DFT results

* SiSn [Fm-3m, No. 225]: r²SCAN (remark: doubtful) mean density of states in a window of roughly ±0.4 eV centred on EF 0.595 states/eV per atom
* Ga2NP [R3m], (11-20) surface, 7.0 Å film: GGA-PBEsol computed VBM–CBM gap 1.01 eV
* chalcopyrite magnesium germanium diphosphide: GGA-PBEsol computed VBM–CBM gap 1.29 eV; vs measured: MgGeP2 (sphalerite, F-43m): band gap = 2.0 eV
* PtPdSi2 [Pmc21, No. 26], at a (001) biaxial strain of -2%, indices referred to the ordered structure's axes: LDA mean density of states in a window of roughly ±0.4 eV centred on EF 0.264 states/eV per atom
* 2H-aluminum monophosphide: LDA (remark: doubtful: it includes the strain energy of another functional's geometry) ΔEf -0.61 eV/atom; vs measured: AlP (F-43m): formation enthalpy = -166.5 kJ/mol (single crystal, 298 K)
* HfWCN [P3m1], F substituting for C, 1 in 9: r²SCAN substitution energy E_sub -0.92 eV
* gallium(III) phosphate [I-4, No. 82], (100) surface plane, 4.9 Å thick: SCAN (remark: doubtful: it includes the strain energy of another functional's geometry) surface formation energy 1.02 J m-2
* stishovite (silicon(IV) oxide) [P42/mnm, No. 136], oxygen-site phosphorus (P(O)), 1 in every 16 substituted: LDA computed E_gap (HOMO-LUMO) 0.344 eV
* α-SnS [Pnma], sheet, 1 layer: r2SCAN+rVV10 ionization potential 4.95 eV; vs measured: SnS (Pnma): ionisation energy = 4.71 eV (single crystal, 300 K, XPS)
* Ge2Sc2SeTe4 [Cm, No. 8], scandium-site lead (Pb(Sc)) (next to 2 Se and 4 Te), 1 in every 8 substituted: GGA-PBEsol substitution energy E_sub 2.68 eV
* WMoS2Se2 [Pm, No. 6], molybdenum-site tantalum (Ta(Mo)) (site 2 of 2), 1 in every 4 substituted: PBE+D3(BJ) lattice parameter a 5.598 Å, length of lattice vector b 3.237 Å, unit-cell edge length c 12.36 Å, doped-site bond distance d_avg, averaged over the 6 nearest neighbours 2.496 Å, lattice volume change on a per-atom basis 0.409 %
* CsRb [P4/mmm, No. 123], (100) surface plane, 17.4 Å thick: GGA-PBE work function φ 2.03 eV
* MgCdHgZnTe4 [C2, No. 5]: GGA-PBE lattice parameter a 9.194 Å, length of lattice vector b 12.93 Å, unit-cell edge length c 6.502 Å, mass density 5.550 g/cm3, nearest-neighbor distance averaged over all atoms 2.751 Å, average nearest-neighbor distance around Cd (CN = 4) 2.858 Å
* Al6P2SbAs3 [Cm, No. 8]: GGA-PBE (remark: doubtful) me* 0.33 m_e
* CdZn4Se5 [I-4m2, No. 119]: LDA (remark: doubtful: it includes the strain energy of another functional's geometry) ΔEf -0.62 eV/atom
* Ge2STe [Cm, No. 8], (010) surface plane, 6.0 Å thick: HSE06@PBE computed VBM–CBM gap 1.25 eV
* SnGeSi [P3m1], neutral Sn-on-Si antisite (next to 4 Sn), 24-atom cell: TPSS mean density of states in a window of roughly ±0.4 eV centred on EF 0.060 states/eV per atom
* hcp Ir [P63/mmc], neutral Ir interstitial, 36-atom cell, from the pure elements: MS2 (remark: doubtful: it includes the strain energy of another functional's geometry) energy of formation 9.87 eV
* BiInSe3 [C2/m]: LDA computed lowest direct bandgap 0.392 eV
* niobium monophosphide [I41md, No. 109]: r²SCAN (remark: doubtful: it includes the strain energy of another functional's geometry) ΔEf -1.11 eV/atom
* wilkmanite (trinickel tetraselenide): GGA-PBE mean density of states in a window of roughly ±0.2 eV centred on EF 0.581 states/eV per atom
* MgCdS2 [P3m1, No. 156], (11-20) surface plane, 8.2 Å thick: r²SCAN ionization potential 6.63 eV
* AlCu [P4/mmm, No. 123], (110) surface plane, 15.8 Å thick: GGA-PBEsol nearest-neighbor distance averaged over all atoms 2.567 Å, geometric slab thickness excluding atomic radii 14.10 Å, min. internuclear distance 2.507 Å
* magnesium ditantalate [Amm2, No. 38]: GGA-PBEsol G_VRH 17.15 GPa, aggregate Young's modulus Y (VRH) 46.98 GPa, maximum phonon frequency at Γ (simulation cell) 966.0 1/cm, Poisson's ratio (Voigt–Reuss–Hill average) 0.370, longitudinal wave speed cL in a polycrystal 3.998 km s⁻¹, polycrystalline transverse sound velocity 1.816 km s⁻¹